First-principles data

crystal	system	method	remark	vacuum level difference between the polar faces (positive minus negative) [eV]
freestanding HfO2 membrane with (011) faces and 4 cation layers, derived from the polar oIII polymorph (Pca2_1)	uncapped clean surfaces, c-axis polar	r²SCAN on r²SCAN+rVV10 geometries	not checked against measurements; it may have no barrier to the lower form; only metastable	-0.68
a free-standing (100) film of 6 cation layers cut from polar orthorhombic (Pca21) Hf0.5Zr0.5O2	polar axis c, Hf and Zr in alternate planes, with 3 H2O taken up on each face per 26 Å² cell	LDA on r²SCAN+rVV10 geometries	not checked against measurements; some molecules are loosely bound and turn easily; sensitive to the arrangement of H	-1.20
freestanding ZrO2 membrane with (011) faces and 6 cation layers, derived from the polar oIII polymorph (Pca2_1)	spontaneous polarization along c, positive termination takes up 1 OH⁻ and negative termination 1 H⁺, both per 38 Å²	HSE06 on r²SCAN+rVV10 geometries	not checked against measurements; sensitive to the arrangement of H	1.18